First-principles data

Crystal & Symmetry & System & Method & Remark & Maximum zone-center phonon frequency (no LO-TO splitting) [1/cm] \\
\hline
Ca2AuP & Fm-3m & - & r²SCAN & without LO-TO splitting & 198 \\
CoGa2Rh3 & #10 & - & r²SCAN & without LO-TO splitting & 249 \\
AlCu2GaO4 & #164 & at p = 4 GPa & r²SCAN & without LO-TO splitting & 815 \\
AsB2In3Sb4 & #160 & - & r²SCAN & without LO-TO splitting & 565 \\
HfInZnZr & #139 & at p = 15 GPa & SevenNet-0 (machine-learned potential) & without LO-TO splitting & 223 \\
HfS6Se4Sn4 & #156 & under biaxial strain of +1.5% in the (0001) plane & rVV10 & without LO-TO splitting & 310 \\
AsGa2Sb & #156 & at p = 6 GPa & PET-OMAD-S (machine-learned potential) & without LO-TO splitting & 277 \\
Ge2SnV & #26 & in the SnSiGe2 lattice & GGA-PBEsol & without LO-TO splitting & 246 \\